First-principles data

## V_O in a-In-Ga-Zn-O (In:Ga:Zn = 3:1:1), sample #1 (168 atoms), Fermi level at the CBM, relative to ½O2
DD-PBE0 results
remark: a learned potential made the glass; not checked against measurements
formation plus migration energy for long-range diffusion, from the lowest-energy site, charge state +2: 3.90 eV

## CH3 adsorbed on Si-terminated HfSi(210) (axes b < c < a)
detailed balance with unit sticking on r²SCAN+rVV10//rev-vdW-DF2 results
remark: the same calculation in rev-vdW-DF2 missed its lab check on binding energies
log10(k_des/s⁻¹) at 200 °C: -1.8
log10(k_des/s⁻¹) at 300 °C: 1.4
log10(k_des/s⁻¹) at 400 °C: 3.6

## Cu (space group Fm-3m, No. 225), atomic Se adsorbate on the (111)-oriented surface, unreconstructed, with the A step (close-packed, with a square microfacet), on the vicinal (557) surface with terraces 12.4 Å wide, one Se per 7.6 Å of step, with Se at the step, bonded to 1 Cu of the step's foot, 2 Cu of the terrace and 1 Cu of the step's edge
PBEsol results
remark: not checked against measurements; on a coarse k-mesh; may be a saddle
energy above the most favorable binding site at the step: 0.47 eV

## two-atom system of uncharged S and I in free space, lowest-energy spin-unrestricted solution found
scalar-relativistic r²SCAN results
⟨S²⟩ at 0.25 Å: 0.75
⟨S²⟩ at 0.3 Å: 3.75
⟨S²⟩ at 0.35 Å: 0.75
⟨S²⟩ at 0.4 Å: 0.76
⟨S²⟩ at 0.45 Å: 0.77
⟨S²⟩ at 0.5 Å: 3.76

## cyclo[CH(O)CHCHCHCHCH]* + O* → cyclo[CCHCH(O)CHCHCH]* + OH* on Ir(111)
RPBE//rev-vdW-DF2 results
remark: not checked against measurements
reaction energy at infinite separation of the adsorbed species: 0.80 eV

## ferroelectric NbLiO3, tantalum interstitial
HSE06 results
remark: a lower state may be missing; spin-orbit coupling matters here, and is left out; less sure for a partly filled d or f shell; an unsure finite-size correction; a charge may not be stable; the host's gap is unsure; the guest may have taken a host atom's site; this method missed its lab check
charge-state transition level (+4/+5) referenced to the VBM: 4.19 eV
charge-state transition level (+4/+5) under the CBM: 1.04 eV

## H_ad–Co_W complex, free-standing 2H-phase WS2 single layer
HSE06 results
preferred charge state when the Fermi level lies at the middle of the band gap: 0.00 e
upper end of the range of stable charges: 1 e
lowest stable charge state: -1 e

## two-atom system of uncharged Zn and Hg in free space, lowest electronic state found, positive when Hg carries the partial positive charge
scalar-relativistic r²SCAN results
permanent dipole moment (PDM) at R = 2.4 Å: 0.27 D
permanent dipole moment (PDM) at R = 2.6 Å: 0.20 D
permanent dipole moment (PDM) at R = 2.8 Å: 0.13 D

## hydroxylated m-ZrO2(-111) with 4.5 × 10¹⁴ bridging OH/cm², reaction O-H* + HfCl4 → O-HfCl3* + HCl at a full inhibitor layer of ethanol (bound by EtOH + OH* → C2H5O* + H2O; 4.5 per nm²), less one molecule per cell,, lateral cell area 1.33 nm², under 10 Pa of gas
transition-state theory on optB88-vdW//r²SCAN+rVV10 results
remark: not checked against measurements; from a constrained structure, not a true saddle; the true top may be higher; with estimated vibrations
Arrhenius activation energy at 250 °C, relative to the adsorbed state: 0.66 eV
log10(k/s⁻¹) from the adsorbed state at 250 °C: 6.8
log10 of the fraction of impinging molecules that react at 250 °C: 0.0

## Ca-doped anatase TiO2 with 1 Ca substituting for Ti and 1 oxygen vacancy per 12 formula units, lowest-energy configuration in the search, zero-stress geometry, symmetry Cm
r²SCAN+rVV10 results
remark: not checked against measurements
min. lattice const.: 3.764 angstrom
middle lattice parameter: 3.775 angstrom
max(a, b, c): 9.912 angstrom
V/Z: 35.21 Å^3
largest displacement magnitude u_max from ideal positions: 0.67 angstrom

## Si, substitutional antimony neighboring a lattice vacancy, spin state with total moment 1 μB for defect charge 0 and 0 μB for defect charge -1, metastable form of the defect at charge 0
r²SCAN results
remark: the spin is unsure; may be a broken-symmetry spin state; it has rearranged away from the named sites; this method missed its lab check
charge-state transition level (−1/0) referenced to the VBM: 0.52 eV
charge-state transition level (−1/0) under the CBM: 0.25 eV

## gas-phase fragmentation of the B(SiCl3)Cl2⁻ anion to BCl2⁻ and neutral SiCl3
ωB97M-V//ωB97X-D3(BJ) results
remark: not checked against measurements
energy change on dissociation at 0 K: 3.94 eV

## amorphous In-Ga-O with In:Ga = 1:1, Ga atom (bonded to 4 O; to 5 O without the defect; 2.16 Å from the defect) at an O vacancy holding two H (charge +2; as one H on metal and a hydroxyl; the missing O was bonded to 1 In and 2 Ga; nearest metals In at 2.0 Å, Ga at 2.2 Å, Ga at 2.2 Å, Ga at 3.2 Å and In at 3.3 Å)
HSE06 on r²SCAN geometries results
remark: such values missed their lab check; a learned potential made the glass; the structure isn't a minimum in HSE06
NQCC C_Q for Ga-71: 29.4 MHz

## Ru(0001) with O adatoms occupying 25% of the hcp hollow sites in a (2×2) array, tricarbonyl(2,3-dimethylbutadiene)ruthenium adsorbed, lateral cell area 1.01 nm², under 10 Pa of gas
transition-state theory on optB88-vdW//r²SCAN+rVV10 results
remark: not checked against measurements
log10(θ) at adsorption-desorption equilibrium for the intact molecule, 250 °C, reactions ignored: 0.0

## clean TiN(100) surface, reaction Ru(EtCp)(dmpd) → Ru(dmpd)* + EtCp* (Ru(EtCp)(dmpd) = (2,4-dimethylpentadienyl)(ethylcyclopentadienyl)ruthenium), surface cell area 1.16 nm²
optB88-vdW//r²SCAN+rVV10 results
remark: r2SCAN+rVV10 missed its lab check on barriers; a higher saddle may lie on the way; a lower path may exist; crowded by its periodic images
reaction barrier from the adsorbed state: 1.38 eV
energy of the transition state with respect to the separated reactants: 0.19 eV

## an isolated pair of neutral P and Br atoms, lowest electronic state found, relative to the separate atoms
scalar-relativistic ωB97M-V results
remark: not checked against measurements
interatomic potential at 0.2 Å: 9873.6 eV
interatomic potential at 0.25 Å: 6113.5 eV
interatomic potential at 0.3 Å: 3966.0 eV
interatomic potential at 0.35 Å: 2702.6 eV
interatomic potential at 0.4 Å: 1928.1 eV
interatomic potential at 0.45 Å: 1426.7 eV

## V_Si on the Ir/Si-terminated (010) surface of MnP-type IrSi, unreconstructed surface
r²SCAN results
remark: this method missed its lab check on pure metals' adatoms; the perfect crystal would probably distort at 0 K; a lower path may exist; this ideal face wouldn't be stable in equilibrium; the crystal distorts easily, so it may depend on the cell; may not be converged with the cell's size
diffusion activation energy Q = E_f + E_m along [100], stoichiometric crystal at 300 °C: 1.83 eV
Arrhenius activation energy for diffusion (formation + migration) at right angles to [100], stoichiometric material at 300 °C: 1.96 eV

## GdScO3 with the perovskite structure, (001) film coherently strained by -2% in plane, P21/m, pseudocubic frame with a ≤ b, monodomain at 0 K and fixed strain
LDA results
remark: not checked against measurements
smallest principal component of the static permittivity tensor: 19.4
middle eigenvalue of the static dielectric tensor: 25.9
largest principal component of the total (electronic + ionic) static dielectric tensor: 27.3

## O adsorbed on clean RuAl(110), coverage 8.0 nm⁻², 1.00 nm² supercell
RPBE//r²SCAN+rVV10 results
remark: a rebuilt layer, which a real surface needn't reach; r2SCAN+rVV10 missed its lab check on level shifts; r2SCAN+rVV10's magnetism here may be an artefact
φ: 4.74 eV
modification-induced work function change, ΔΦ: 0.16 eV

## amorphous SiO2 with 4.1 OH/nm², reaction OH* + Hacac → acac* + H2O (Hacac = acetylacetone (enol)), surface cell area 1.45 nm²
r²SCAN+rVV10 results
remark: one patch of a glass that a learned potential made; the slab has a lower form
d_TS(H–O) of the bond formed in the reaction: 1.07 angstrom
d_TS(Si–O) of the bond formed in the reaction: 1.77 angstrom
O–H separation at the saddle point for the bond that breaks: 1.37 angstrom
Si–O separation at the saddle point for the bond that breaks: 1.82 angstrom
lower bound on the imaginary frequency of the transition state: 70 cm^-1
zero-point correction to the TS energy referenced to the separated reactants: 0.04 eV

## Hf2P (space group Pnnm, No. 58)
r²SCAN+rVV10//rev-vdW-DF2 results
remark: not checked against measurements
formation enthalpy (from solid Hf and black phosphorus): -1.1 eV/atom

## additional H atom in a-Ta4N5, averaged over cells
r²SCAN on a learned potential's geometries results
remark: a learned potential made the glass
mean hop length along the easiest endless path: 1.6 Å

## Sn on In's site near the interface of amorphous HfO2 on amorphous In3GaZn2O8, 3.1 Å into the amorphous In3GaZn2O8 from interface 1
r²SCAN results
remark: one site in one model; shallow levels aren't counted
charge state stable throughout the band gap of amorphous In3GaZn2O8: 1 e

## near-interface Si dangling bond backed by three Si, HfSiO4 on Si(001), 0.5 Å into the Si from interface 2, the lower (001) face of Si against HfSiO4, total charge +1, reaction: Si-H + H on an anion → bare Si + H2
HISS results
remark: one path at one site in one model; the H2 is bound to the site; the reactants have a lower arrangement; the same calculation in HSE06 missed its lab check
forward reaction barrier: 1.31 eV
reaction energy: 1.22 eV